First-principles data

compound  system  theory  remark  isotropic ⁷³Ge hyperfine constant [MHz]  anisotropic ⁷³Ge hyperfine coupling constant b (A∥ = a + 2b) [MHz]
Ge (germanium)  As–vacancy pair, at the measured lattice, charge -2, spin 1/2, about Cs symmetry, nucleus: Ge with 4 Ge at 2.45 to 2.49 Å, 4.32 Å from the atom with the most spin, mean of 2 alike  DD-PBE0 on HSE06 geometries  probably depends on the cell's size; sensitive to the k-mesh; the isotropic part lacks core polarization  -7.37  -1.95